Calculations on ordered ZnSe0.375Te0.625 in P3m1 with PBEsol (remark: without LO-TO splitting) yield an ω_max(Γ) of 230 cm^-1.